According to DFT (PBEsol), the band of the symmetric Si-O stretch of OH bonded to Si (mixed with the Si-O stretch of OH bonded to Si; motion of the slab's own bonds; one mode per cell) on amorphous SiO2 with 4.1 OH/nm² (lateral cell size 1.5 nm²) (remark: one small patch, and a learned potential made the glass) has a mean length of the stretching bonds of 1.632 Å.
At the r2SCAN+rVV10 level, the band of the Si-Si stretch of SiH3 bonded to Si (mixed with the Si-Si stretch of SiH2 bonded to two Si; motion of the slab's own bonds; one mode per cell) at the reacting site after the step Si2H6(g) → Si2H5* + H* (at an adatom and the nearest rest atom (bare Si and bare Si)) on clean Si(111)-2×2 with adatoms (lateral cell size 1.5 nm²) (remark: the product may have lower forms) shows a mean length of the stretching bonds of 2.342 Å, a Cartesian force constant between the bond's two atoms (along the bond) of 9.4 eV/Å² and a share of the named motion in the band of 49 %.